Calculated properties

crystal	space group	system	functional	remark	result
NH2/NH-terminated amorphous Si3N4 (4.3 NH2/nm², 4.3 NH/nm²)	-	reaction N-H* + Ru(EtCp)2 → N-Ru(EtCp)* + EtCpH (Ru(EtCp)2 = bis(ethylcyclopentadienyl)ruthenium) at a full inhibitor layer of methanesulfonic acid (bound by MeSO3H + NH2* → CH3SO3* + NH3; 3.4 per nm²), less one molecule per cell,, 1.16 nm² periodic slab, gas held at 10 Pa	transition-state theory on r2SCAN+rVV10	not checked against measurements; a spectator ligand has slipped on or left its metal; an unconfirmed saddle; its edge-sharing tetrahedra may be unusually reactive; one patch of a glass that a learned potential made; the slab has a lower form; with estimated vibrations	Arrhenius activation energy of the reaction from the adsorbed state (250 °C) 3.26 eV; log10 of the prefactor of the reaction from the adsorbed state in s⁻¹ (250 °C) 12.9; log10 of the rate constant of the reaction from the adsorbed state in s⁻¹ (250 °C) -18.5; log10 of the reverse rate constant in s⁻¹ (250 °C) 1.4; log10 of the reaction probability per collision (250 °C) -29.3
amorphous InGaZnO4	-	O atom (neighbours Ga at 1.81 Å (which has 4 O), Zn at 1.96 Å (4 O), In at 2.00 Å (4 O); 2.56 Å from the defect) at an O vacancy (charge +2; the missing O was bonded to 2 In and 1 Zn; nearest metals In at 2.0 Å, In at 2.1 Å, Zn at 2.8 Å, Zn at 3.5 Å and Ga at 3.6 Å)	r2SCAN ΔSCF	not checked against measurements; a learned potential made the glass; includes a lasting rearrangement of the glass; without the cell's charged background, about 0.2 eV higher per unit of positive charge	core-level O 1s binding-energy shift (relative to its element's mean in the defect-free film) 0.31 eV
the gas-phase dissociative ionization e⁻ + MoCp(allyl) → Mo(allyl)⁺ + Cp + 2 e⁻	-	-	ωB97M-V//ωB97X-D3(BJ)	not checked against measurements; a ground state's spin is unsure	thermochemical threshold energy at 0 K 10.29 eV
aqueous Si-O scission with NH3 as the etching species (Si(OSiH3)2(OH)-OSiH3 cluster for SiO2)	-	with 3 extra explicit water molecules and 1 M etchant, via an associative route	ωB97M-V/SMD//B3LYP-D4	this method missed its lab check	Gibbs energy of the reactant complex relative to the separated reactants (25 °C) 11.8 kJ/mol; Gibbs energy of the first transition state relative to the separated reactants (Si-N forms, 25 °C) 58.3 kJ/mol; Gibbs energy of the first intermediate relative to the separated reactants (adduct, 25 °C) 44.3 kJ/mol; Gibbs energy of the second transition state relative to the separated reactants (Si-O forms, 25 °C) 82.0 kJ/mol; Gibbs energy of the second intermediate relative to the separated reactants (adduct, 25 °C) 76.9 kJ/mol; Gibbs energy of the third transition state relative to the separated reactants (2 H transfers, 25 °C) 113.2 kJ/mol
rhombohedral ordered PbZr0.5Ti0.5O3	R3m	S-on-O substitution (S_{O}), Wyckoff position 9b, coordinated by 1 Ti and 1 Zr at 2.05 Å on average	hybrid DFT (HSE06)	-	distance from the S atom to its nearest neighbour, O (charge +6) 1.51 Å; displacement of the S atom from the lattice site (charge +6) 2.09 Å; distance from the S atom to its nearest neighbour, Ti (charge 0) 2.31 Å; displacement of the S atom from the lattice site (charge 0) 0.19 Å
tetragonal CaPd2Ge2	I4/mmm	r2SCAN-relaxed structure	hybrid DFT (HSE06)	-	product ρλ of resistivity and mean free path (constant mean free path, along a) 11.2 ×10⁻¹⁶ Ω m²; product ρλ of resistivity and mean free path (constant mean free path, along c) 11.2 ×10⁻¹⁶ Ω m²; product ρλ of resistivity and mean free path (constant mean free path, from the conductivity's mean over directions) 11.2 ×10⁻¹⁶ Ω m²
gas-phase reaction SnMe3(NEtMe) → SnMe3(NHMe) + C2H4	-	-	PBE0-D3(BJ)	not checked against measurements	reaction enthalpy at 298 K 92.1 kJ/mol; reaction entropy at 298 K and 1 bar 176 J/(mol K)
cubic TaC	Fm-3m	random distribution of tantalum vacancies, c = 5.8/100 per lattice site, or 12% relative to Ta sites only, static ions, directional average	PBEsol + Kubo-Greenwood	not checked against measurements; some light atoms bonded to each other	residual resistivity 74.3 μΩ cm; residual resistivity per defect concentration 13 μΩ cm per % of sites
layered hexagonal (held flat) GaN with Sb on 4.17% of the cation sites	-	stress-free, one quasi-random Ga46Sb2N48 cell	r2SCAN+rVV10	not checked against measurements	energy relative to the wurtzite phase 487.1 meV per formula unit
an SnS-type monolayer of GeS	-	at +4% biaxial strain, in a form with the cell's two metals shifted opposite ways, on the polar form's lattice	r2SCAN+rVV10	not checked against measurements	energy relative to the polar form 227.60 meV per 4-atom cell
gaseous [Hf(OMe)4]2	-	-	PBE0-D3(BJ)	-	shortest Hf-O distance (centre to ligand) 1.927 Å; longest Hf-O distance (centre to ligand) 2.195 Å; intrinsic atomic orbital charge on the central Hf 1.58 e; Bader charge on the central Hf 2.71 e; distance between the two central atoms 3.532 Å
gas-phase abstraction reaction of AlH(CH3)2 with OH to give AlH(CH2)(CH3) and H2O	-	-	CCSD(T)//ωB97X-D3(BJ)	-	reaction enthalpy at 298 K -86.9 kJ/mol
Ru(cyclo[CCHCHCHCHCH])(chd) adsorbed on Ru(10-11)	-	chd: 1,3-cyclohexadiene	r2SCAN+rVV10//rev-vdW-DF2	the same calculation in rev-vdW-DF2 missed its lab check	formation energy (against Ru(s), CH4(g) and H2(g)) 10.44 eV
180° domain wall on the (010) plane of Pca2_1 HfO2	-	with the tetragonal pattern reversed and the polar layers in register, which is locally Pbca, strained across the polar axis by 0% along a and -1.5% along b	DFT (r2SCAN)	not checked against measurements	wall energy -45.5 mJ/m²; barrier for the whole wall to move one step (with oxygen crossing the cation plane) 222.9 mJ/m²; change in polarization across the wall (with oxygen crossing the cation plane) 137.4 μC/cm²
hydrogenated amorphous silicon (a-Si:H) containing 10% hydrogen (H12Si108 supercell)	-	one H2O molecule, migration bottleneck of one amorphous cell, 10 Si in the ring, nearest atom of the unperturbed glass 1.96 Å from the centre, shortest contact O···Si = 1.94 Å	rev-vdW-DF2 on r2SCAN+rVV10 geometries	not checked against measurements; a learned potential made the glass; bonds of the glass change; for the intact gas, which may also react with the glass; the gas is partly an ion, which semilocal DFT favours; a lower path may be missing	barrier to permeation (highest point of the easiest path through the glass, relative to the free gas) 2.59 eV; barrier to diffusion (highest point of the easiest path through the glass, relative to the lowest site) 3.07 eV
added hydrogen atom in amorphous WSi2	-	one structural model, bottleneck (highest saddle) of the easiest percolating pathway, distances to W: 1.81, 1.82, 1.86 Å, zero-point energy neglected	DFT (r2SCAN)	not checked against measurements; the chain of hops may not join up in DFT; for H in metallic glasses such barriers are mostly above the measured ones; a learned potential made the glass	activation energy of permeation (per atom, from H2 gas) 1.08 eV; activation energy of diffusion 1.06 eV
Si-Si bond scission by HF(aq) in Si(GeH3)2(OH)-SiH3 (a molecular model of SiGe)	-	3 additional explicit H₂O, etchant at 1 mol L⁻¹, alternative pathway (associative) rather than the lowest found	ωB97M-V/SMD//B3LYP-D4	this method missed its lab check	Gibbs energy barrier at 25 °C (largest rise from the reactants or any minimum reached first) 95.2 kJ/mol
tetragonal Mo2N	I41/amd	freestanding [001]-oriented nanowire, 0.48 nm in diameter,, 12 atoms/cell, cell formula Mo8N4	DFT (r2SCAN)	magnetic here, unlike the bulk, perhaps spuriously	density of states at the Fermi level 0.387 states/(eV atom)
SiH3OH adsorbed on Ru/Si-terminated CsCl-type RuSi(110)	-	-	detailed balance with unit sticking on rev-vdW-DF2	this method missed its lab check on binding energies	log10 of the desorption rate constant in s⁻¹ (200 °C) -1.3; log10 of the desorption rate constant in s⁻¹ (300 °C) 1.9; log10 of the desorption rate constant in s⁻¹ (400 °C) 4.1
W(110) (clean surface)	-	reaction [C5H7O2]* + MoOF4 → F* + [C5H7O2]MoOF3* at a full inhibitor layer of acetylacetone (enol) (bound by Hacac → C5H7O2* + ½ H2; 2.7 per nm²), 1.48 nm² supercell	optB88-vdW//r2SCAN+rVV10	not checked against measurements; an unconfirmed saddle; the adsorbed precursor is ionized, so this holds only at about one per cell	activation barrier (from the adsorbed state) 0.99 eV
single gas-phase pair of neutral Ne and Bi atoms	-	lowest-energy state found, zero impact parameter, as a function of c.m. collision energy	scalar-relativistic PBE0	not checked against measurements	distance of closest approach (at 300 eV) 0.776 Å; distance of closest approach (at 1000 eV) 0.543 Å; distance of closest approach (at 3000 eV) 0.3708 Å
monoclinic ordered Ga0.125Al0.875N	Cm	Ni-on-Ga substitution (Ni_{Ga}), alloy with an ordered atomic arrangement	DD-RSH-CAM	this method missed its lab check	highest stable charge 1 e; lowest stable charge -1 e
AlN(0001), with NH2 on three in four of the top Al atoms and NH3 on the rest	-	(1,3-cyclohexadiene)(p-cymene)ruthenium adsorbed, 1.00 nm² cell	transition-state theory on optB88-vdW//r2SCAN+rVV10	not checked against measurements; crowded by its periodic images; the polar slab has an unscreened field	Arrhenius activation energy of molecular desorption (250 °C) 1.03 eV; log10 of the rate constant of molecular desorption in s⁻¹ (150 °C) 5.6; log10 of the rate constant of molecular desorption in s⁻¹ (250 °C) 8.0; log10 of the rate constant of molecular desorption in s⁻¹ (350 °C) 9.5; log10 of the rate constant of molecular desorption in s⁻¹ (450 °C) 10.6
pristine GaN (10-10) facet	-	C atom (in C2H6ClSi; bonded to 3 H and Si; one of 2 alike) of reacted SiMe3Cl (split into C2H6ClSi (on Ga and N) and CH3 (on Ga)), surface coverage 1.01 nm⁻²	PBEsol ΔSCF on r2SCAN+rVV10 geometries	its lab check passed, but had no case like this; other products may be lower	core-level C 1s binding energy (from the vacuum level of the adsorbate-free surface, calibrated to one measured line) 289.40 eV